Computed values

We ran hybrid DFT (HSE06) on Li2MgNb4O8 in R-3m and found that its energy of formation is -2.52 eV/atom.

When MgTiAs2O6 in No. 156 is calculated with DD-RSH-CAM with spin-orbit coupling, the calculated excess of the least direct gap over the band gap by DD-RSH-CAM is 0.65 eV.

When Pt2HfO6 in No. 31 is calculated with hybrid DFT (HSE06), the calculated band gap is 2.25 eV.

When K2NiO3 in Cmcm is calculated with r2SCAN+U, the bulk modulus is 40 GPa.

When W7MoTe16 in Pm is calculated with hybrid DFT (HSE06), the net moment is 0.00 μB/atom.

When NaNiGa2Al4 in No. 123 is calculated with DFT (r2SCAN), the phonon-limited resistivity at 300 K along the best direction in r2SCAN is 8.83 μΩ cm, the ratio of the highest to the lowest resistivity by direction in r2SCAN is 2.01, the phonon-limited resistivity at 77 K by Ziman's formula in r2SCAN is 1.30 μΩ cm, the rise of the phonon-limited resistivity with temperature at 300 K in r2SCAN is 0.385 % per K, the Drude lifetime of the electrons at 300 K in r2SCAN is 13.6 fs and the plasma energy in r2SCAN is 5.83 eV.

We ran r2SCAN+rVV10 on PtAuTe4 in No. 10 and found that its width of the hyperbolic range of photon energy is 0.00 eV, its chroma C* is 3, its lightness L* is 86, its redness a* is 0.00, its yellowness b* is 3 and its least plasma energy over polarisations is 4.34 eV.

When the (2 1 1) facet of Nb6Si5 in No. 72 is calculated with DFT (r2SCAN), the work function is 4.28 eV.